Calculated properties

amorphous indium zinc oxide with an atomic In:Zn ratio of 2:1, In atom (bonded to 5 O; to 6 O without the defect; 2.08 Å from the defect) at an O vacancy with one H 2.7 Å away (charge -1; as H on metal; the missing O was bonded to 3 In and 1 Zn; the metals nearest to the vacant site are In at 1.5 Å, In at 2.1 Å, Zn at 2.2 Å, In at 2.4 Å and In at 3.7 Å); HSE06 on r²SCAN geometries (remark: such values missed their lab check, which had only other elements; a learned potential made the glass; it may ionize in a larger cell; metals trap two of the electrons, and in HSE06 such forms are almost never as stable as charge +1); C_Q(¹¹⁵In): 163 MHz
clean GaSb(110), reaction PH2C(CH3)3(g) → PHC(CH3)3* + H* (dissociative adsorption; PHC(CH3)3 goes to the Ga atom and H to the Sb atom) at two bonded surface atoms (bare Ga and bare Sb), 1.58 nm² cell; RPBE//r²SCAN+rVV10 (remark: not checked against measurements); precursor-state adsorption energy before reaction (negative = bound): -0.22 eV; E_rxn (product vs. separated reactants): 0.61 eV
P adatom on Ni(100); RPBE (remark: the same calculation in r2SCAN+rVV10 missed its lab check on barriers); hopping barrier along the easiest diffusion direction: 1.245 eV
the reaction SiH3CH3* → SiH2CH3* + H* on Si-terminated CoSi2(111) precovered with 2.7 Me-amd per nm², 1.49 nm² cell, Me-amd: N,N'-dimethylacetamidinate; RPBE//rev-vdW-DF2 (remark: an adsorbed state may be short-lived; the layer rearranges into a lower form than its reference; the layer has a lower arrangement that the search missed; counts from the reactant's rearranged layer; the top may be too high, as its layer is in a higher form than the reactant's); activation energy of the reverse reaction from the separately adsorbed products: 1.91 eV